First-principles data

* Ba5Cr5O14 in No. 164, As replacing O (As_O) (2-fold site), 1 in 14: r2SCAN+rVV10 (remark: not the ground state) ΔE_sub 4.8 eV
* Ru6NiAl7 in No. 148, In replacing Al (In_Al) (next to 2 Ni and 6 Ru), 1 in 14: PET-MAD-S 1.6 (machine-learned potential) ΔE_sub 2.0 eV
* Sc4CSb2 in No. 139, Bi replacing Sb (Bi_Sb), 1 in 10: BEEF-vdW (remark: doubtful: it includes the strain energy of another functional's geometry) ΔE_sub 0.6 eV
* rock salt InP, Ag replacing In (Ag_In), 1 in 16: r2SCAN meta-GGA ΔE_sub 1.1 eV
* SiSb4Te7 in No. 164, P replacing Si (P_Si), 1 in 4: DFT-LDA (remark: doubtful: it includes the strain energy of another functional's geometry) ΔE_sub 0.7 eV
* Ru2Co3NiAl6 in No. 47, Ge replacing Al (Ge_Al) (next to 6 Al, 4 Co, 2 Ni and 2 Ru), 1 in 12: PET-OMat-S (machine-learned potential) ΔE_sub 0.8 eV
* ZrPdSi in Pnma, Ge substituting for Si, 1 in 8: SevenNet-l3i5 (machine-learned potential) ΔE_sub 0.3 eV
* Y3Pt2Si3 in No. 63, Al replacing Si (Al_Si) (9-fold site), 1 in 18: SevenNet-0 (machine-learned potential) ΔE_sub 0.7 eV
* La4RuZn2 in No. 12, Co replacing Ru (Co_Ru), 1 in 4: PET-OMat-S (machine-learned potential) ΔE_sub 0.7 eV
* Ni7Sn in No. 187, Au replacing Ni (Au_Ni) (site 1 of 3), 1 in 21: r2SCAN meta-GGA ΔE_sub -0.1 eV
* BaPdTe in No. 194, Sr replacing Ba (Sr_Ba), 1 in 8: PET-OMat-S (machine-learned potential) ΔE_sub 0.2 eV
* ScHfZr2 in Pnma, Ta substituting for Zr (site 2 of 2), 1 in 16: optB88-vdW (remark: doubtful: it includes the strain energy of another functional's geometry) ΔE_sub 0.5 eV
* Mg9Si5 in No. 176, In replacing Mg (In_Mg) (4-fold site), 1 in 18: r2SCAN+SOC (remark: doubtful: it includes the strain energy of another functional's geometry) ΔE_sub 0.9 eV
* RbTl2InBr4 in P2/m, Hg substituting for Tl (site 1 of 2), 1 in 8: WC (remark: doubtful: it includes the strain energy of another functional's geometry) ΔE_sub 1.9 eV
* ordered In0.75Ga0.25P0.75As0.25 in No. 38, Zn replacing Ga (Zn_Ga), 1 in 4: r2SCAN+D3(BJ)-ATM ΔE_sub 0.9 eV
* Pt7Ag5 in No. 25, Au replacing Pt (Au_Pt) (site 1 of 5), 1 in 21: GGA-PBEsol ΔE_sub 0.0 eV